* KBiTe2 [R-3m], +0.8% biaxial strain in the (0001) plane: SevenNet-l3i5 (machine-learned potential) E(ε) − E(0) 0.658 meV per atom, average in-plane stress (σ_xx + σ_yy)/2 (tensile > 0) 0.346 GPa
* Cd3Hg3S5Se [P3m1]: DFT-r2SCAN volume 26.4 Å³ per atom
* CsGaOSe [Pmm2], at 1 GPa: DFT-PBEsol near-Fermi-level density of states (DOS, window half-width ≈ 0.2 eV) 0.217 states/eV per atom, average electron speed at the Fermi level 3.414 10⁵ m/s
* Ga4Se3S [R3m]: DFT (LDA) computed minimum direct energy gap 0.701 eV
* Bi2TiAlO6 [P4/mmm], at 9 GPa: DFT-PBE computed electronic band gap 0.00 eV
* copper indium oxide CuInO2 [Pna21], at 8 GPa: DFT-PBE (remark: doubtful) enthalpy difference with respect to the P4mm structure -148.0 meV per atom
* barium chromium tin oxide Ba4Cr3SnO12 [C2/m]: DFT-r2SCAN net magnetization 0.09 μ_B/atom
* InAl5P6 [Cm], on the lattice of GaAl5P6: DFT-PBE (remark: doubtful) effective mass of electrons 0.34 mₑ